Computed values

At the PBEsol ΔSCF on r²SCAN+rVV10 geometries level, a Hf atom (bonded to 4 Cl, and to Ni of the surface) of intact adsorbed HfCl4 on bare NiAl(110) (coverage 1.08 per nm²) (remark: not checked against measurements; less sure for a transition metal in a compound) shows a Hf 4f7/2 binding energy shift relative to Hf bonded to 4 Cl in gas-phase HfCl4, with the work function of the adsorbate-free surface added of -3.31 eV.
According to r²SCAN+rVV10//rev-vdW-DF2, the dissociation Al(C2H5)2(acac)* → Al(C2H5)2* + acac* on the Al/Co-terminated CoAl(110) surface (acac: acetylacetonate) (remark: this method puts whole depositions too far uphill; the program warned about an electronic state; the slab's lower magnetic state isn't used) has an energy of reaction with all species adsorbed separately of 0.14 eV.
At the scalar-relativistic r²SCAN level, an isolated neutral P–Re atom pair (most stable electronic state found) shows a splitting between the two lowest-energy electron configurations found (R = 0.3 Å) of 0.62 eV, a splitting between the two lowest-energy electron configurations found (R = 0.35 Å) of 0.32 eV, a splitting between the two lowest-energy electron configurations found (R = 0.4 Å) of 0.33 eV, a splitting between the two lowest-energy electron configurations found (R = 0.6 Å) of 0.17 eV, a splitting between the two lowest-energy electron configurations found (R = 0.7 Å) of 0.38 eV and a splitting between the two lowest-energy electron configurations found (R = 0.8 Å) of 0.11 eV.
At the transition-state theory on rev-vdW-DF2//r²SCAN+rVV10 level, the etch step F2(g) → F (near the surface, with no covalent bond to it) + F (on 1 B) (F2 breaking its F-F bond) on monolayer h-BN (1.35 nm² surface cell) (remark: not checked against measurements; a spin crossing wasn't calculated) shows a log10(r/s⁻¹) for barrier crossing per vacant site from the gas at 1 Torr and 600 °C of 4.7, a decadic logarithm of the barrier-crossing rate constant in s⁻¹ from the adsorbed state at 25 °C of 10.1, a decadic logarithm of the barrier-crossing rate constant in s⁻¹ from the adsorbed state at 250 °C of 11.2 and a decadic logarithm of the barrier-crossing rate constant in s⁻¹ from the adsorbed state at 600 °C of 11.9.
At the B3LYP-D4/C-PCM with no outer waters level, Y(C2H3O2)(H2O)6²⁺ (aq) (dodecahedral, singlet, ligand bound by 2 carboxyl O; ligand, in any protonation state: acetate) shows a highest harmonic vibrational frequency of 3836 cm-1.
According to HSE06 at r²SCAN's lattice, the (H_i + C_Si) complex in beta-Si3N4 (charge -1, Cs symmetry, local vibrational mode: the 3rd highest of 4 found about its light atoms, a bend or wag of H across its bond to C) (remark: the defect has a further local mode, which wasn't calculated) has a harmonic frequency ω of 1422 cm-1.
At the RPBE level, the Σ9 (552)/(-1-12)[1-10] asymmetric tilt grain boundary in CsCl-type RhAl (remark: not checked against measurements) shows a GB energy of 1.423 J m-2.
According to r²SCAN+rVV10, h-BN-like AlN with 29.2% Sc substitution on the cation sublattice, layers constrained to be planar (unstressed, disorder represented by a single Al34Sc14N48 quasirandom cell) has an a of 3.409 angstrom and a c-axis lattice constant of 4.269 angstrom.
At the transition-state theory on rev-vdW-DF2//r²SCAN+rVV10 level, the reaction Mo(C6H6)2 → C12H11Mo* + H* (by C-H scission) at a full inhibitor layer of acetylacetone (enol) (bound by Hacac → C5H7O2* + ½ H2; 2.7 per nm²), less one molecule per cell, on bare W(110) (1.48 nm² cell, gas at 10 Pa) (remark: not checked against measurements; a spectator ligand has slipped on or left its metal; a structure isn't fully relaxed; other bonds change too; with estimated vibrations) shows a decadic logarithm of the reaction probability per incident molecule at 250 °C of 0.0.
According to r²SCAN+rVV10, rutile TiO2 codoped with 2 Sb_Ti and 2 N_O per 8 f.u. (minimum-energy arrangement among those tried, cell and ions relaxed to zero stress, Imm2, a ≤ b along the undistorted rutile axes) (remark: not checked against measurements) has a lattice constant a of 4.623 angstrom, a length of lattice vector b of 4.623 angstrom, a c lattice parameter of 3.020 angstrom, a cell volume per formula unit of 32.27 Å3 and a maximum deviation from 90° of the angles between lattice vectors of 0.3 °.
At the ωB97M-V/SMD//B3LYP-D4 with 12 explicit outer waters level, the conversion of [Sn(OH)6]²⁻ and H4SiO4 to [Sn(H3SiO4)(OH)5]²⁻ and H2O in the aqueous phase (ligand, in any protonation state: silicate) (remark: not checked against measurements, and ωB97M-V/SMD's mean absolute error on binding constants is 1.8 log units) shows a logarithmic equilibrium constant log K at 25 °C of 4.7 and a standard molar Gibbs energy of reaction at 25 °C of -26.7 kJ/mol.
At the rev-vdW-DF2//r²SCAN+rVV10 level, the reaction PH3(g) → PH2* + H* (dissociative adsorption) at the two atoms of one dimer (bare Ge and bare Ge) on clean Si(001)-2×1 (2.36 nm² cell) (remark: not checked against measurements; the adsorbed state is at another site) shows a reactant adsorption energy (negative if bound) of -1.13 eV.